Calculated properties

r2SCAN meta-GGA run on orthorhombic Ta3N5, F in an interstitial position (F_i) (remark: the guest may have taken a host atom's site) finished: distance between F and its nearest neighbor Ta in the +3 charge state = 2.14 Å
DD-RSH-CAM run on B-Ta2O5 (space group C2/c), F in an interstitial position (F_i) finished: distance between F and its nearest neighbor Ta in the -1 charge state = 2.03 Å